DFT results

Y$_{7}$Sc (Fm$\bar{3}$m) was studied in r²SCAN, where its avg. Bader charge (Y) equals 0.19 e and its avg. Bader charge (Sc) equals -0.73 e.
La8O5N3 (R-3m) was studied in r²SCAN, where its avg. Bader charge (La) equals 1.63 e, its avg. Bader charge (O) equals -1.48 e and its avg. Bader charge (N) equals -1.87 e.
Within r²SCAN, Ta$_{4}$Rh$_{5}$ (I4/mmm) is found to have an avg. Bader charge (Ta) of 1.04 e and an avg. Bader charge (Rh) of -0.83 e.
Within r²SCAN+rVV10, Ra3CeSe7 (Imm2, orthorhombic) is found to have an avg. Bader charge (Ra) of 1.48 e, an avg. Bader charge (Ce) of 1.86 e and an avg. Bader charge (Se) of -0.90 e.
Y$_{5}$Ru$_{3}$ (I4/mcm) was studied in r²SCAN, where its avg. Bader charge (Y) equals 1.38 e and its avg. Bader charge (Ru) equals -2.30 e.
Ca$_{2}$NiAl$_{3}$ (R$\bar{3}$m) was studied in r²SCAN, where its avg. Bader charge (Ca) equals 1.27 e, its avg. Bader charge (Ni) equals -1.33 e and its avg. Bader charge (Al) equals -0.40 e.
Within r²SCAN, Y2Cr3O12 (Pba2) is found to have an avg. Bader charge (Y) of 2.35 e, an avg. Bader charge (Cr) of 2.23 e and an avg. Bader charge (O) of -0.95 e.
Within r²SCAN+U, Rb$_{2}$CdNiF$_{6}$ (Fm$\bar{3}$m) is found to have an avg. Bader charge (Rb) of 0.91 e, an avg. Bader charge (Cd) of 1.50 e, an avg. Bader charge (Ni) of 1.50 e and an avg. Bader charge (F) of -0.80 e.